PBEsol gives P substituting for Co at the coincidence interface of Si-terminated CoSi2(111) with N-terminated wurtzite AlN(000-1) (one solute atom per 1.10 nm², with AlN strained 0.7% and 0.7% to fit a 9:13 surface-cell match at 13.9° rotation) (remark: not checked against measurements; an idealized interface, with no sites tried inside the AlN) an energy change on moving the solute from a substitutional site in bulk CoSi2 to the most stable segregation site of -0.21 eV.

PBEsol predicts that Ru at a Co site of the [001] Σ5 (310) symmetric tilt grain boundary in C1 (CaF2-type) CoSi2 (A = 0.89 nm² per solute) (remark: not checked against measurements) has an energy change on moving the solute from a substitutional site in bulk CoSi2 to the most stable segregation site of -1.27 eV.